Calculated properties

[GFN1-xTB (tight binding)] triclinic ordered PtSe0.125S0.875 [P1], [010] axis strained uniaxially by +0.8%: mean atomic volume = 18 Å³/atom
[OFR2] PuAl3 [Pm-3m]: mean atomic volume = 19 Å³/atom
[DFT-r2SCAN] Pt5Ge [C2/m]: mean atomic volume = 15 Å³/atom
[DFT-PBEsol] Mn6B2Si [Immm]: mean atomic volume = 9 Å³/atom
[r²SCAN+D3(BJ)] monoclinic Hf3PtS4Te4 [P2/m], biaxial ε∥ = +1%, (100) plane: mean atomic volume = 27 Å³/atom
[DFT-HSE06] ZnSiPSb [Cc]: mean atomic volume = 23 Å³/atom
[DFT (LDA)] tetragonal Ir3W2Zn [P4/mmm]: mean atomic volume = 14 Å³/atom
[DFT-r2SCAN] orthorhombic Al2CrIrO8 [Cmmm]: mean atomic volume = 10 Å³/atom